DFT results

We ran r2SCAN+rVV10 with HSE06 band edges on Pnma CaZrO3(010) on C2/m Al2O3(100) and found that its valence band offset of CaZrO3 with respect to Al2O3 is -0.17 eV and its conduction band offset of CaZrO3 with respect to Al2O3 is -1.17 eV. When R-3 SbI3(0001) on Pmn21 Cu2CdSiS4(010) is calculated with r2SCAN+rVV10 with HSE06 band edges, the valence band offset of SbI3 with respect to Cu2CdSiS4 is -0.37 eV and the conduction band offset of SbI3 with respect to Cu2CdSiS4 is -0.54 eV. When P-3m1 HfS2(0001) on C2/m Ga4GeO8(001) is calculated with r2SCAN+rVV10 with HSE06 band edges, the valence band offset of HfS2 with respect to Ga4GeO8 is 2.51 eV and the conduction band offset of HfS2 with respect to Ga4GeO8 is 0.11 eV. We ran r2SCAN+rVV10 with HSE06 band edges on the rhombohedral GeTe(11-20)/CuAlS2(110) interface and found that its valence band offset of GeTe with respect to CuAlS2 is 1.05 eV and its conduction band offset of GeTe with respect to CuAlS2 is -1.38 eV. We ran r2SCAN+rVV10 with HSE06 band edges on Pnna GeAsSe(001) on P-31m SrSb2O6(10-12) and found that its valence band offset of GeAsSe with respect to SrSb2O6 is 1.72 eV and its conduction band offset of GeAsSe with respect to SrSb2O6 is -0.86 eV. We ran r2SCAN+rVV10 with HSE06 band edges on the SnF4(001)/AlInAs2(001) [zincblende (100)] interface and found that its valence band offset of SnF4 with respect to AlInAs2 is -5.19 eV and its conduction band offset of SnF4 with respect to AlInAs2 is -1.05 eV. We ran r2SCAN+rVV10 with HSE06 band edges on the LiBr(100)/BiOF(001) interface and found that its valence band offset of LiBr with respect to BiOF is 1.40 eV. We ran r2SCAN+rVV10 with HSE06 band edges on the LaCuOSe(100)/In6S7(001) interface and found that its valence band offset of LaCuOSe with respect to In6S7 is 0.14 eV and its conduction band offset of LaCuOSe with respect to In6S7 is 2.06 eV. When the Cs2TeBr6(111)/Ge(111) interface is calculated with r2SCAN+rVV10 with HSE06 band edges, the valence band offset of Cs2TeBr6 with respect to Ge is -1.62 eV and the conduction band offset of Cs2TeBr6 with respect to Ge is 0.15 eV. We ran r2SCAN+rVV10 with HSE06 band edges on the triclinic HfZrO4(101) [baddeleyite (-101)]/BiTaO4(110) interface and found that its valence band offset of HfZrO4 with respect to BiTaO4 is 0.00 eV and its conduction band offset of HfZrO4 with respect to BiTaO4 is 1.15 eV. We ran HSE06 hybrid DFT on the AlSb(110)/CuAlTe2(110) interface and found that its valence band offset of AlSb with respect to CuAlTe2 is 0.35 eV. When the KBr(100)/trigonal GeO2(10-11) interface is calculated with r2SCAN+rVV10 with HSE06 band edges, the valence band offset of KBr with respect to GeO2 is 2.85 eV and the conduction band offset of KBr with respect to GeO2 is 2.94 eV. We ran r2SCAN+rVV10 on the CuAlSe2(110)/CuInS2(110) interface, lattice match 2 and found that its valence band offset of CuAlSe2 with respect to CuInS2 is 0.02 eV. We ran r2SCAN+rVV10 with HSE06 band edges on F-43m SiC(110) on Fm-3m KBr(110) and found that its valence band offset of SiC with respect to KBr is 2.22 eV and its conduction band offset of SiC with respect to KBr is -1.08 eV. When the ZnSiAs2(110)/GaP(110) interface is calculated with r2SCAN+rVV10 with HSE06 band edges (remark: not checked against measurements), the valence band offset of ZnSiAs2 with respect to GaP is 0.38 eV and the conduction band offset of ZnSiAs2 with respect to GaP is -0.14 eV. When the Bi2O3(10-1)/Ge4As2Te7(0001) interface is calculated with r2SCAN+rVV10 with HSE06 band edges, the valence band offset of Bi2O3 with respect to Ge4As2Te7 is -1.15 eV.